{"formula": "ordered Mg₀.₂Zn₀.₈Se", "sg": "R3m, rhombohedral", "xc": "PBEsol", "elastic stiffness c13 [GPa]": 37.25, "elastic stiffness c33 [GPa]": 109.2, "elastic stiffness c44 [GPa]": 19.80, "Poisson's ratio ν_H in the Hill approximation": 0.323, "isotropic aggregate V_P [km s⁻¹]": 4.364, "aggregate shear-wave velocity V_S [km s⁻¹]": 2.232}